First-principles data

Q: What does r2SCAN with HSE06 band edges give for a W contact to Ge(100)?
A: The ΦBn is 0.660 eV and the ΦBp is -0.00712 eV.
Measurements on W on Ge find a Schottky barrier for electrons of 0.48 eV (300 K, n-type).

Task: estimate the r2SCAN+rVV10 with HSE06 band edges result for P4/mmm TiAl(001) deposited on P-3m1 Ge2As2Te5(0001) (remark: this method failed a lab check: a barrier's change between two metals on one substrate).
Answer: ΦBn 0.000641 eV and ΦBp 0.451 eV

Task: estimate the r2SCAN with HSE06 band edges result for a Rh2Si contact to Ge(110).
Answer: ΦBn 0.426 eV and ΦBp 0.226 eV

Task: estimate the r2SCAN with HSE06 band edges result for K on Ge(110).
Answer: ΦBn 0.652 eV and ΦBp 0.000242 eV

Q: What does r2SCAN+rVV10 with HSE06 band edges give for Fm-3m ThN(100) on Pnma Sr2Sn(100) (remark: this method failed a lab check: a barrier's change between two metals on one substrate)?
A: The ΦBn is -0.103 eV and the ΦBp is 0.630 eV.

Task: estimate the r2SCAN+rVV10 with HSE06 band edges result for Fm-3m Al(111) deposited on Pmn21 AgCu2PS4(010) (remark: this method failed a lab check: a barrier's change between two metals on one substrate).
Answer: ΦBn 1.18 eV and ΦBp 1.31 eV

Task: estimate the r2SCAN+rVV10 with HSE06 band edges result for Mo(110)/Sb2Te3 monolayer (remark: the sheet didn't stay whole; this method failed a lab check: a barrier's change between two contacts, against spectra).
Answer: ΦBn -0.343 eV and ΦBp 1.08 eV

Task: estimate the r2SCAN+rVV10 with HSE06 band edges result for Pt(100)/α-In2Se3 monolayer (octahedral In down) (remark: the sheet didn't stay whole; this method failed a lab check: a barrier's change between two contacts, against spectra).
Answer: ΦBn 0.239 eV and ΦBp 1.30 eV

Q: What does r2SCAN+rVV10 with HSE06 band edges give for Fm-3m Pt(111) deposited on Immm Sr2PdO3(001), coincidence cell 2 (remark: this method failed a lab check: a barrier's change between two metals on one substrate)?
A: The ΦBn is 1.03 eV and the ΦBp is 1.00 eV.

Task: estimate the r2SCAN with HSE06 band edges result for a Ti contact to Ga2AsSb(001) (remark: this method failed a lab check: a barrier's change between two contacts on one III–V crystal; this method failed a lab check: a barrier's change between two nitrides or other such compounds on Si or Ge).
Answer: ΦBn -0.00878 eV and ΦBp 0.420 eV

Task: estimate the r2SCAN+rVV10 with HSE06 band edges result for P63/mmc Mg(0001) deposited on P-4m2 Ga2AsP(112) [zincblende (110)] (remark: this method failed a lab check: a barrier's change between two metals on one substrate).
Answer: ΦBn 0.854 eV and ΦBp 0.906 eV

Task: estimate the r2SCAN with HSE06 band edges result for a W contact to AlAs(110) (remark: this method failed a lab check: a barrier's change between two contacts on one III–V crystal; this method failed a lab check: a barrier's change between two nitrides or other such compounds on Si or Ge).
Answer: ΦBn 0.576 eV and ΦBp 1.42 eV

Q: What does r2SCAN+rVV10 with HSE06 band edges give for Re(0001) in contact with ZrO2(001) (tetragonal zirconia structure)?
A: The ΦBn is 1.39 eV.

Q: What does r2SCAN+rVV10 with HSE06 band edges give for Fm-3m Pt(100) on Fm-3m CrN(100) (remark: this method failed a lab check: a barrier's change between two metals on one substrate)?
A: The ΦBn is 0.447 eV and the ΦBp is 1.17 eV.

Q: What does r2SCAN+rVV10 with HSE06 band edges give for Pm-3m BaNbO3(110) deposited on Cc BiScO3(010) (remark: this method failed a lab check: a barrier's change between two metals on one substrate)?
A: The ΦBn is 0.276 eV and the ΦBp is 3.31 eV.

Q: What does r2SCAN with HSE06 band edges give for a Tl contact to ZnTe(110) (remark: this method failed a lab check: a barrier's change between two contacts on one III–V crystal; this method failed a lab check: a barrier's change between two nitrides or other such compounds on Si or Ge)?
A: The ΦBn is 1.25 eV and the ΦBp is 0.708 eV.

Q: What does r2SCAN+rVV10 with HSE06 band edges give for Pm-3m LuMg(110) deposited on Cmm2 V2MoO8(010) (remark: this method failed a lab check: a barrier's change between two metals on one substrate)?
A: The ΦBn is -0.179 eV and the ΦBp is 2.13 eV.

Q: What does r2SCAN+rVV10 with HSE06 band edges give for Cmcm NbB(001) deposited on P63/mmc Al5C3N(0001) (remark: this method failed a lab check: a barrier's change between two metals on one substrate)?
A: The ΦBn is 0.658 eV and the ΦBp is 1.64 eV.

Q: What does r2SCAN+rVV10 with HSE06 band edges give for Fm-3m Cu(100) deposited on Cmcm AgCuS(010) (remark: this method failed a lab check: a barrier's change between two metals on one substrate)?
A: The ΦBn is 0.670 eV and the ΦBp is 0.459 eV.

Task: estimate the r2SCAN+rVV10 with HSE06 band edges result for monolayer WSi2N4 on HfSiS (remark: this method failed a lab check: a barrier's change between two contacts, against spectra).
Answer: ΦBn 1.82 eV and ΦBp 0.875 eV

Task: estimate the r2SCAN+rVV10 with HSE06 band edges result for R-3m Sb(0001) deposited on P-3m1 La2O3(0001) (remark: this method failed a lab check: a barrier's change between two metals on one substrate).
Answer: ΦBn 3.24 eV and ΦBp 2.04 eV

Task: estimate the r2SCAN with HSE06 band edges result for a V3Si contact to Si(111), with segregated S (remark: this method failed a lab check: a barrier's change on adding atoms).
Answer: ΦBn 0.637 eV and ΦBp 0.482 eV

Task: estimate the r2SCAN+rVV10 with HSE06 band edges result for P63/mmc La(0001) deposited on F-43m BAs(111)B, coincidence cell 2 (remark: this method failed a lab check: a barrier's change between two metals on one substrate).
Answer: ΦBn 0.597 eV and ΦBp 1.16 eV

Task: estimate the r2SCAN+rVV10 with HSE06 band edges result for Pm-3n W(111) on Fm-3m ThO2(111) (remark: this method failed a lab check: a barrier's change between two metals on one substrate).
Answer: ΦBn 1.85 eV and ΦBp 4.18 eV